Task: estimate the the study of a defect (r2SCAN+rVV10, along one configuration coordinate) result for P on S's site in Mg2HgZn2S5 [C2].
Answer: width of the acceptor-related luminescence band at room temperature 0.39 eV and total Huang-Rhys (HR) factor of the defect centre 13.8

Q: What does DFT-r2SCAN give for a (0001) slab of titanium vanadium oxide Ti3VO6 [R-3, No. 148]?
A: The γ_surf is 1.40 J/m2.

Task: estimate the DFT-r2SCAN result for AgMnTeO6 [P-31c, No. 163].
Answer: formation energy from the elements -1.15 eV atom⁻¹

Task: estimate the DFT-r2SCAN result for Li25Zr12CN23 [P1, No. 1].
Answer: net spin moment 0.00 μB per atom

Task: estimate the DFT-r2SCAN result for a (10-16) slab of Ba2MnPd2 intermetallic [P-3m1, No. 164].
Answer: γ_surf 0.42 J/m2

Task: estimate the DFT-r2SCAN result for the (01-12) surface of AlRhO3 [R3c] (remark: may be polar).
Answer: γ_surf 1.69 J/m2

Task: estimate the DFT-r2SCAN result for the scandium titanium nitride Sc5Ti4N7 [P-3m1, No. 164].
Answer: theoretical VBM–CBM gap 0.00 eV

Task: estimate the DFT-r2SCAN result for a (101) slab of Sc3Ag2Zn2 intermetallic [Immm, No. 71].
Answer: γ_surf 1.26 J/m2